First-principles data

InGaZnO4 (amorphous, quench rate = 3 K/ps), Zn atom (bonded to 4 O; 3.23 Å from the defect) at an O vacancy holding one H (charge -1; as H on metal; the missing O was bonded to 1 Ga and 3 Zn; nearest metals Zn at 2.0 Å, Ga at 2.0 Å, In at 2.1 Å, Zn at 2.8 Å and Ga at 2.9 Å); HSE06 on r2SCAN geometries (remark: such values missed their lab check; a learned potential made the glass; metals trap two of the electrons, and in HSE06 such forms are almost never as stable as charge +1); ⁶⁷Zn quadrupole coupling C_Q (eQV_zz/h) 15.0 MHz
α-cristobalite SiO2(101) with 4.9 Si-H per nm², recoil ejection of O from the surface, O bonded to 2 Si atoms of the slab and 1.34 Å lower than the highest atom, initial velocity along the outward normal, 1.63 nm² supercell, T = 0 K; r2SCAN molecular dynamics (remark: not checked against measurements; from the kinematics of one elastic head-on hit from behind, so not a sputtering threshold); minimum He ion energy needed to transfer the threshold recoil energy 19.1 eV; minimum Ne ion energy needed to transfer the threshold recoil energy 12.4 eV; minimum Ar ion energy needed to transfer the threshold recoil energy 14.9 eV; minimum Kr ion energy needed to transfer the threshold recoil energy 22.7 eV; minimum Xe ion energy needed to transfer the threshold recoil energy 31.5 eV; lowest primary electron energy able to impart the threshold recoil 82.4 keV